[MACE-MPA-0 (machine-learned potential)] In₅As₂Sb₃ in No. 8, neutral interstitial hydrogen atom, pure-element reservoirs, 30-atom supercell: ΔEf = 0.99 eV